Computed values

## monoclinic HfZr2VN4 (Cm, No. 8)
r²SCAN results
magnetic moment: 0.00 μB/atom

## orthorhombic TlNa2Bi (Pmmn, No. 59)
LDA results
remark: doubtful: it includes the strain energy of another functional's geometry
formation energy: -0.31 eV/atom

## tetragonal BaLaFeHfO6 (I-4, No. 82)
r²SCAN results
remark: not the ground state
density: 7.602 g/cm³
mean distance to the nearest neighbour: 2.155 Å
lattice constant a: 5.685 Å
lattice constant c: 8.200 Å

## rhombohedral CaLaIr3Rh (R-3m, No. 166)
SG4 results
volume: 18.0 Å³/atom

## monoclinic Sb2STe2 (P2/m, No. 10), +2% uniaxial strain parallel to [010]
PET-MAD-S 1.6+D3(BJ) (machine-learned potential) results
energy relative to the unstrained cell: 1.946 meV/atom
uniaxial stress, positive in tension: 1.005 GPa

## trigonal Nb4Ga2BC (P-31m, No. 162)
r²SCAN results
density of states within about 0.4 eV of the Fermi level: 0.359 states/eV per atom

## triclinic MnCoPd2Ni8 (P-1, No. 2)
HSE12s results
magnetic moment: 1.23 μB/atom

## Cu3As2O8 (P-1), -2.25% uniaxial strain along [100]
HSE results
remark: not the ground state
magnetic moment: 0.23 μB/atom